When cadmium metastannate in C2/m, monoclinic is calculated with PBE, the smallest separation between any tin atom and another atom is 1.983 Å.

We ran r²SCAN on SnGe in P2/c, monoclinic and found that its smallest separation between any tin atom and another atom is 2.845 Å.

When CuSn<sub>3</sub> in C2/m, monoclinic is calculated with PBEsol, the smallest separation between any tin atom and another atom is 2.680 Å.